First-principles data

formula & symmetry & system & method & remark & result \\
\hline
TiGe$_2$ & - & film with its surfaces parallel to the (0001) planes, about 11 Å thick, with Ta for the outermost Ti & HSE & - & work function Φ 4.2 eV \\
Ru$_4$SeCl$_9$Br$_2$ & Pmm2 & far pair & HSE06+D3(BJ) & - & electronic DOS in a window of about ±0.4 eV centered on the Fermi energy 0.263 states/eV per atom \\
BaSi$_2$ & P4$_3$32 & As-for-Si substitution, 1 in 16 & N12 & doubtful & total spin moment m$_s$ of the cell 0.314 Bohr magnetons; maximum spin magnetic moment on a single atom 0.012 Bohr magnetons \\
Y6C2NTe3 & C2/m & (010) surface, 5.6 Å film & DFT-LDA & doubtful & work function Φ 3.2 eV \\
NbVMo$_2$B$_4$ & Amm2 & (010) slab, 7.9 Å film & GGA-PBEsol & - & work function Φ 4.3 eV \\
Ba3SiO5 & I4/mcm & Na substituting for Ba (10-fold site), 1 in 12 & r²SCAN & - & substitutional energy 4.5 eV \\
K2NiF4-type Ca$_2$SiO$_4$ & - & Ru-for-Ca substitution, 1 in 10 & GGA-PBEsol & - & substitutional energy 8.8 eV \\
Ta$_3$Nb$_8$ & C2/m & - & WC & - & electronic DOS in a window of about ±0.4 eV centered on the Fermi energy 1.411 states/eV per atom \\
Ca$_3$Mg$_4$Ge$_4$ & C2/m & neutral Mg vacancy, 33-atom cell & DFT-LDA & - & electronic DOS in a window of about ±0.4 eV centered on the Fermi energy 0.243 states/eV per atom \\
KTaN$_2$ & I$\bar{4}$2d & neutral K vacancy, 32-atom cell & r²SCAN & - & mean radial shift ⟨Δr⟩ of the defect's first neighbours (negative if inward) 0.036 Å; max. displacement of host atoms 0.288 Å \\
HfZrTiNi$_4$As$_3$P & Pm & - & DFT-LDA & doubtful: the average over energy may be far from the value at the Fermi level itself, and can even change the other way & electronic DOS in a window of about ±0.4 eV centered on the Fermi energy 0.418 states/eV per atom \\
Sc3S2 & R-3m & - & r2SCAN+D3(BJ) & - & electronic DOS in a window of about ±0.4 eV centered on the Fermi energy 0.745 states/eV per atom \\